Calculated properties

| formula | symmetry | functional | remark | result |
|---|---|---|---|---|
| C15 HfZn₂ | Fd3̄m | r²SCAN | - | maximum local magnetic moment 0.61 μB; magnetisation μ0M 0.25 T; Fermi-level spin polarization magnitude 5 %; E(lowest non-FM order) − E(FM) 40 meV per magnetic atom |
| CsCo₂S₂ | I4/mmm | r²SCAN | the magnetic order is undecided | maximum local magnetic moment 2.22 μB; magnetisation μ0M 0.00 T; Fermi-level spin polarization magnitude 0.0 %; E(lowest non-FM order) − E(FM) 0.0 meV per magnetic atom |
| Sr5Cu6ThO12 | P4/mmm | r2SCAN+rVV10 | - | maximum local magnetic moment 0.50 μB; magnetisation μ0M 0.00 T; E(lowest non-FM order) − E(FM) -63 meV per magnetic atom |
| CsRh3Bi5 | P6/mmm | r²SCAN | the magnetic order is undecided | maximum local magnetic moment 0.14 μB; magnetisation μ0M 0.02 T; Fermi-level spin polarization magnitude 62 %; E(lowest non-FM order) − E(FM) 3 meV per magnetic atom |
| ZrNb2AsTe3 | P21/m | r2SCAN+rVV10 | the magnetic order is undecided | maximum local magnetic moment 0.15 μB; magnetisation μ0M 0.04 T; Fermi-level spin polarization magnitude 21 %; E(lowest non-FM order) − E(FM) 3 meV per magnetic atom |
| Li4FeO5 | I4/m | r²SCAN | - | maximum local magnetic moment 2.61 μB; magnetisation μ0M 0.29 T |
| NpHf₄C₅ | I4/mmm | r²SCAN | - | maximum local magnetic moment 2.18 μB; magnetisation μ0M 0.00 T; Fermi-level spin polarization magnitude 0.0 %; E(lowest non-FM order) − E(FM) -11 meV per magnetic atom |
| Sr3Cu2O6 | I4/mmm | r²SCAN | - | maximum local magnetic moment 0.68 μB; magnetisation μ0M 0.00 T; Fermi-level spin polarization magnitude 0.0 %; E(lowest non-FM order) − E(FM) -39 meV per magnetic atom |
| TiMnCo₃Ge | P3m1 | r²SCAN | - | maximum local magnetic moment 3.31 μB; magnetisation μ0M 0.96 T; Fermi-level spin polarization magnitude 100 %; E(lowest non-FM order) − E(FM) 78 meV per magnetic atom |
| SrYbNi2P2 | P63/mmc | r²SCAN | - | maximum local magnetic moment 0.38 μB; magnetisation μ0M 0.00 T; Fermi-level spin polarization magnitude 0.0 %; E(lowest non-FM order) − E(FM) -7 meV per magnetic atom |
| LiCaFeAs₂ | P2₁/c | HSE | - | maximum local magnetic moment 3.57 μB; magnetisation μ0M 0.00 T |
| nickel(II) selenide | R3m | r2SCAN+rVV10 | the magnetic order is undecided | maximum local magnetic moment 0.42 μB; magnetisation μ0M 0.00 T; Fermi-level spin polarization magnitude 0.0 %; E(lowest non-FM order) − E(FM) -3 meV per magnetic atom |